Computed values

1. Cl6 Ga1 K1 Tl2 [P3̄m1]: r2SCAN+rVV10 me* (∥ ab) 0.61 m_0, c-axis electron effective mass 1.7 m_0
2. K1 Pb1 S2 Tl1 [C2/m]: r2SCAN+rVV10 conduction-band effective mass at 21° from the c axis 1.4 m_0, electron effective mass at 2° from [101] 2.9 m_0, effective mass of electrons along the crystallographic b axis 3.3 m_0
3. Br2 Cd1 F2 Tl2 [I4/mmm]: r2SCAN+rVV10 me* (∥ ab) 0.75 m_0, c-axis electron effective mass 0.21 m_0
4. GaTeI [Pmn21]: r2SCAN+rVV10 a-axis electron effective mass 0.21 m_0, c-axis electron effective mass 0.49 m_0, effective mass of electrons along the crystallographic b axis 0.68 m_0
5. beta-CsCoO₂: r2SCAN+U a-axis electron effective mass 14 m_0
6. C₁₂H₈F₂N₂ [P2₁/c]: r2SCAN+rVV10 effective mass of electrons along the crystallographic b axis 2.3 m_0
7. K3Tl3PbBr8 [R-3m]: r2SCAN+rVV10 me* (∥ ab) 0.86 m_0, c-axis electron effective mass 0.48 m_0
8. Cl6 Cr1 Cs1 Sn1 [P312]: r2SCAN+U+rVV10 me* (∥ ab) 23 m_0, c-axis electron effective mass 22 m_0
9. Cu1 Nb13 O33 [C2/m]: r²SCAN effective mass of electrons along the crystallographic b axis 0.45 m_0, c-axis electron effective mass 0.99 m_0
10. Br2 Fr2 Mn1 O6 V2 [Cmm2]: r2SCAN+U a-axis electron effective mass 12 m_0, effective mass of electrons along the crystallographic b axis 28 m_0
11. Cr1 Mn2 O6 Ta1 [R3]: r2SCAN+U me* (∥ ab) 2.9 m_0, c-axis electron effective mass 1.5 m_0
12. Mg1 Mn1 O6 Si2 [Pbca]: r2SCAN+U a-axis electron effective mass 0.45 m_0, c-axis electron effective mass 0.48 m_0, effective mass of electrons along the crystallographic b axis 0.49 m_0
13. CsNa2CuS2 [I4/mmm]: r2SCAN+rVV10 me* (∥ ab) 0.42 m_0, c-axis electron effective mass 0.30 m_0
14. As1 Ca1 Mg2 P1 [P3m1]: r²SCAN me* (∥ ab) 0.30 m_0, c-axis electron effective mass 2.3 m_0
15. Bi2 In1 O6 Sc1 [R3]: r²SCAN me* (∥ ab) 0.82 m_0, c-axis electron effective mass 0.59 m_0
16. N3 Sr2 V1 [Cmcm]: r²SCAN c-axis electron effective mass 0.22 m_0, effective mass of electrons along the crystallographic b axis 1.4 m_0, a-axis electron effective mass 4.5 m_0
17. Ag1 Sb1 Se3 Sn1 [P2₁/m]: r2SCAN+rVV10 electron effective mass at 3° from [101̄] 0.17 m_0, effective mass of electrons along the crystallographic b axis 0.35 m_0, electron effective mass at 2° from [101] 0.52 m_0
18. Zn5Te4Se [P3m1]: r2SCAN+rVV10 me* (∥ ab) 0.17 m_0, c-axis electron effective mass 0.56 m_0
19. N1 Sc3 Te3 [P2₁/c]: r²SCAN electron mass 6° off the ab-plane normal 0.73 m_0, electron effective mass me* at 6° from a 1.5 m_0, effective mass of electrons along the crystallographic b axis 2.8 m_0
20. Cr3 In1 Se3 [P6₃/m]: r²SCAN me* (∥ ab) 1.9 m_0, c-axis electron effective mass 0.38 m_0
21. N2 S3 Y4 [C2/c]: r²SCAN electron effective mass at 7° from the normal to the bc plane 0.79 m_0, effective mass of electrons along the crystallographic b axis 1.6 m_0, conduction-band effective mass at 7° from the c axis 7.7 m_0
22. Na2 P1 S1 Se2 [C2/m]: r2SCAN+rVV10 electron effective mass along [101] 0.45 m_0, effective mass of electrons along the crystallographic b axis 0.47 m_0, electron effective mass at 6° from [101̄] 2.0 m_0
23. N4 Pu1 Sr3 [Fmm2]: r²SCAN a-axis electron effective mass 2.0 m_0, c-axis electron effective mass 2.9 m_0, effective mass of electrons along the crystallographic b axis 5.6 m_0
24. Bi2 F1 La1 O4 [P4/mmm]: r²SCAN me* (∥ ab) 0.27 m_0, c-axis electron effective mass 0.48 m_0
25. CH₅NaO₆P₂ [P2₁/c]: r2SCAN+rVV10 electron mass 4° off the ab-plane normal 0.51 m_0, effective mass of electrons along the crystallographic b axis 0.52 m_0, electron effective mass me* at 4° from a 0.61 m_0
26. C13H11N3O5 [P21]: r2SCAN+rVV10 electron effective mass along [101] 23 m_0, effective mass of electrons along the crystallographic b axis 30 m_0
27. As1 Ba4 I2 N1 [P2/m]: r2SCAN+rVV10 effective mass of electrons along the crystallographic b axis 0.36 m_0, electron effective mass at 2° from [101] 0.38 m_0, electron effective mass at 4° from [101̄] 2.0 m_0
28. Cu1 Na1 Pu1 S3 [Cmcm]: r²SCAN a-axis electron effective mass 4.2 m_0, c-axis electron effective mass 5.9 m_0
29. Cd3 Np1 O6 [R3̄]: r²SCAN me* (∥ ab) 29 m_0, c-axis electron effective mass 19 m_0
30. I1 Sb1 Se1 [P2₁/m]: r2SCAN+rVV10 effective mass of electrons along the crystallographic b axis 0.17 m_0, electron effective mass at 20° from [101̄] 0.23 m_0, electron mass 22° off the ab-plane normal 1.1 m_0
31. H1 K1 P1 Se3 [C2/m]: r2SCAN+rVV10 effective mass of electrons along the crystallographic b axis 0.27 m_0, a-axis electron effective mass 0.28 m_0, me* (⊥ ab) 1.1 m_0
32. NbMo2O6 [P42nm]: r2SCAN+U me* (∥ ab) 2.7 m_0, c-axis electron effective mass 3.8 m_0